First-principles data

An N atom (bonded to H and 2 Si, and to Si of the surface) of intact adsorbed SiMe3(NHSiMe3) on bare β-Si3N4(0001) (coverage 0.67 per nm²) was studied in r2SCAN+rVV10 (remark: the surface is metastable, as it has a lower form; at best metastable, as a reacted form is lower), where its bond length N-H equals 1.03 Å, its shortest bond length N-Si equals 1.88 Å, its longest bond length N-Si equals 1.89 Å, its bond length N-Si (to the surface) equals 1.89 Å and its height above the adsorbate-free surface's top heavy atom equals 1.6 Å.

Within DD-r2SCAN, a boron-vacancy complex in α-Ge (M_tot = 0 μ_B at q = -1, M_tot = 1 μ_B at q = -2) (remark: the spin is unsure; the pair isn't bound at some charges; depends on the cell's size; such barriers missed their lab check, and real ones can be far lower) is found to have a Marcus capture barrier (electron capture at charge -1) of 0.63 eV.

a slab model of the cubic ZrO2 (100) surface (Fm-3m, free-standing, 6 cation layers) (26 Å² surface cell, 2 H2O added to each of the top and bottom faces) was studied in r2SCAN on r2SCAN+rVV10 geometries (remark: the same calculation in r2SCAN+rVV10 missed its lab check; the film left that phase as it relaxed, and what it became depends on the search; the bare film was held to its symmetry), where its energy change from the bare film (per H2O taken up, negative if favorable) equals -2.328 eV.

Within G0W0@ωB97X-D3(BJ)//ωB97X-D3(BJ), gaseous TaEtCl2 (name: dichloro(ethyl)tantalum) (remark: not checked against measurements; a ground state's spin is unsure) is found to have a binding energy of occupied level 13 (counted from the highest, with levels of like energy grouped) of 20.2 eV, a binding energy of occupied level 14 (counted from the highest, with levels of like energy grouped) of 24.0 eV and a binding energy of occupied level 15 (counted from the highest, with levels of like energy grouped) of 24.8 eV.

An O atom (bonded to 1 Ga and 3 Zn at 1.84 to 2.16 Å) in a-GaZnO (Ga:Zn = 5:1) (quenched structure 6, no defects) was studied in r2SCAN with semicore states (remark: such values missed their lab check; a learned potential made the glass), where its quadrupole coupling C_Q of ¹⁷O equals -2.68 MHz.

gaseous SeMe(tBu) (name: (tert-butyl)(methyl)selenium) was studied in ωB97M-V//ωB97X-D3(BJ) (remark: not checked against measurements; spin-contaminated; the ion is at best metastable), where its anion vertical detachment energy (the anion is in loosely held pieces) equals 1.93 eV.

Within r2SCAN+rVV10, a Si atom (in Cl3Si; bonded to 3 Cl, and to Pt of the surface) of reacted Si2Cl6 (split into Cl3Si (on Pt), Cl2Si (on Pt) and Cl (on Pt)) on clean Pt(111) (θ = 0.94 nm⁻²) (remark: other products may be lower) is found to have a shortest bond length Si-Cl of 2.05 Å, a longest bond length Si-Cl of 2.09 Å, a bond length Si-Pt (to the surface) of 2.25 Å and a height above the adsorbate-free surface's top heavy atom of 2.4 Å.

A defect pair of hafnium-site tantalum and zirconium-site lanthanum in ordered Hf0.5Zr0.5O2 in Pc, no. 7 (polar orthorhombic phase, Hf and Zr in alternate (001) planes, charge +1, spin 1/2, about C1 symmetry, nucleus: O with 1 O at 2.07 Å, 1 Hf at 2.08 Å, 1 Zr at 2.12 Å and 1 La at 2.32 Å, with the most spin) was studied in r2SCAN on HSE06 geometries (remark: a lower, rearranged state exists), where its quadrupole coupling eQVzz/h of ¹⁷O equals -8.10 MHz and its net spin on the atom (in its Voronoi cell) equals 0.491 electrons.